the reaction MoCl4* + Si* → MoCl3* + SiCl* on Mo(321) precovered with 5.4 Si per nm², 1.11 nm² cell
functional: rev-vdW-DF2
remark: this method missed its lab check on clean surfaces' barriers; it may split as it lands
E_act vs. separately adsorbed reactants: 0.38 eV

a-In-Zn-O (cation ratio In:Zn = 1:2), Zn atom (neighbours O at 1.99, 2.08, 2.11 and 2.20 Å; H at 1.62 Å; nearest metal Zn at 3.05 Å; 1.62 Å from the defect) at an O vacancy holding two H (charge 0; as two H on metals; the missing O was bonded to 1 In and 3 Zn; nearest metals Zn at 1.8 Å, In at 1.8 Å, Zn at 2.2 Å, Zn at 2.7 Å and In at 3.2 Å)
functional: r²SCAN
remark: not checked against measurements; a learned potential made the glass; with the core hole its sign may differ
initial-state zinc 1s core-electron binding energy minus its mean value in the film without defects: 0.26 eV
initial-state Zn 1s core-level shift (CLS) from the same atom's binding energy in the pristine structure: 0.10 eV

a free-standing (210) film of 8 cation layers cut from antipolar orthorhombic (Pbca) HfO2, indexed on a 10.0 × 5.2 × 5.0 Å cell, with 6 H2O taken up on each face per 73 Å² cell
functional: one-shot HSE06 on r2SCAN+rVV10 orbitals and geometries
remark: not checked against measurements; sensitive to the arrangement of H; the k-mesh can miss a band edge
VBM depth below the mean vacuum level of the two faces: 7.12 eV
average electron affinity (EA) of the top and bottom surfaces: 0.87 eV
calculated energy band gap (counting any surface states): 6.25 eV

wurtzite gallium nitride [P6_3mc, No. 186], complex of the F interstitial and substitutional Ge on the Ga site, charge +1, spin 1/2, about C1 symmetry, nucleus: N with 4 Ga at 1.94 to 1.97 Å, 2.74 Å from the atom with the most spin
functional: HSE06
remark: this charge is never the stable one
principal component of A(¹⁴N) with the smallest absolute value: 9.82 MHz
intermediate-magnitude principal value of the ¹⁴N hyperfine tensor: 9.94 MHz
¹⁴N hyperfine A-tensor eigenvalue with the largest absolute value: 22.5 MHz
core polarisation term of the ¹⁴N isotropic HFCC: -4.02 MHz